We ran r²SCAN, for the best-conducting or the mean polarisation on PdTe5 (space group P2/m) and found that its first plasmon energy Ep (best-conducting or mean polarisation) is 17.35 eV. When the zirconium selenide Zr3Se4 (space group Cmmm) is calculated with r²SCAN, for the best-conducting or the mean polarisation, the first plasmon energy Ep (best-conducting or mean polarisation) is 19.40 eV. When Lu7Pd2Te2 (space group Imm2) is calculated with r²SCAN, for the best-conducting or the mean polarisation, the first plasmon energy Ep (best-conducting or mean polarisation) is 14.92 eV. We ran r²SCAN+rVV10, for the best-conducting or the mean polarisation on the sodium copper sulfide NaCu2S2 (space group P4_2/m) and found that its first plasmon energy Ep (best-conducting or mean polarisation) is 2.26 eV. When the strontium lanthanum silicide SrLaSi3 (space group Cmcm) is calculated with r²SCAN, for the best-conducting or the mean polarisation (remark: above a zero of ε1 at 2.11 eV that is too damped to count), the first plasmon energy Ep (best-conducting or mean polarisation) is 13.40 eV. When Ta2SiTe2 (space group R3m) is calculated with r²SCAN+rVV10, for the best-conducting or the mean polarisation (remark: above a zero of ε1 at 0.50 eV that is too damped to count), the first plasmon energy Ep (best-conducting or mean polarisation) is 19.52 eV. When the bismuth titanium sulfide BiTiS2 (space group R-3m) is calculated with r²SCAN, for the best-conducting or the mean polarisation (remark: above a zero of ε1 at 3.42 eV that is too damped to count), the first plasmon energy Ep (best-conducting or mean polarisation) is 7.52 eV. When Li7Pd4Ga5 (space group P-43m) is calculated with r²SCAN, for the best-conducting or the mean polarisation (remark: above a zero of ε1 at 4.34 eV that is too damped to count), the first plasmon energy Ep (best-conducting or mean polarisation) is 14.14 eV.